Zr3Mn deposited on a-HfO2 by r²SCAN (remark: a learned potential made the glass) → metal work function after separation from the dielectric 3.36 eV, unrelaxed W_ad 3.76 J m⁻²
trigonal Ta2C (10-10)/α-BiNbO4 (110) by r2SCAN+rVV10 (remark: this method failed a lab check: work of separation) → work of separation per unit area 3.84 J m⁻²
Fm-3m MgSe(100) on Fm-3m BaO(100) by r2SCAN+rVV10 → work of separation per unit area 0.756 J m⁻², minimum distance across the interface d_min 2.27 angstrom, interface dipole (ID) 3.95 eV
fcc Cu (110)/cubic SrO (100), fit 2 by r2SCAN+rVV10 → minimum distance across the interface d_min 2.09 angstrom, interface dipole (ID) 3.11 eV
cubic HoTe (100)/tetragonal AlGaAs2 (100) [zincblende (110)] by r2SCAN+rVV10 (remark: this method failed a lab check: work of separation) → work of separation per unit area 0.975 J m⁻²
R-3c LaAlO3(10-14) on Fm-3m NaCl(110), fit 2 by r2SCAN+rVV10 with HSE06 band edges → valence band discontinuity ΔE_v (positive if higher in LaAlO3) 0.348 eV, conduction band discontinuity ΔE_c (positive if higher in LaAlO3) -1.09 eV
C2/m NbAs2(20-1) on Fm-3m Xe(111), fit 3 by r2SCAN+rVV10 → minimum distance across the interface d_min 3.85 angstrom, interface dipole (ID) 0.264 eV
cubic BaSe (100)/rhombohedral AgScO2 (01-12) by r2SCAN+rVV10 → work of separation per unit area 0.643 J m⁻², minimum distance across the interface d_min 2.92 angstrom, interface dipole (ID) -0.427 eV
cubic LaMg (100)/trigonal AgScSe2 (10-10) by r2SCAN+rVV10 (remark: this method failed a lab check: work of separation) → work of separation per unit area 2.13 J m⁻²
δ-Ni2Si (001)/monoclinic BaBiO3 (111) by r2SCAN+rVV10 → minimum distance across the interface d_min 1.62 angstrom, interface dipole (ID) 0.443 eV
La8PtGe5 (I-4, tetragonal) by r²SCAN → relative mass increase Δm/m_0 for the first Mg uptake step 1.1 %
cubic CaO (100)/orthorhombic Sr2Nb2O7 (010) by r2SCAN+rVV10 → work of separation per unit area 0.645 J m⁻², minimum distance across the interface d_min 2.44 angstrom, interface dipole (ID) -0.517 eV
Pnma Sb2Se3(101) on Cc Cu2GeSe3(010) by r2SCAN+rVV10 with HSE06 band edges → valence band discontinuity ΔE_v (positive if higher in Sb2Se3) -0.815 eV, conduction band discontinuity ΔE_c (positive if higher in Sb2Se3) 0.0431 eV
tetragonal InBi (001)/cubic SrS (100) by r2SCAN+rVV10 → minimum distance across the interface d_min 3.47 angstrom, interface dipole (ID) 0.540 eV
rhombohedral Bi4Se3 (0001)/hexagonal BeO (10-10) by r2SCAN+rVV10 (remark: this method failed a lab check: work of separation) → work of separation per unit area 0.317 J m⁻²
trigonal Pr2O2S (0001) grown on hexagonal WSe2 (0001) by r2SCAN+rVV10 with HSE06 band edges (remark: 4f levels left out) → valence band discontinuity ΔE_v (positive if higher in Pr2O2S) -0.757 eV, conduction band discontinuity ΔE_c (positive if higher in Pr2O2S) 1.70 eV